PET-OMAD-S (machine-learned potential) predicts that TiNbC₂ (space group I4₁/amd, #141) has a bulk modulus B of 255 GPa.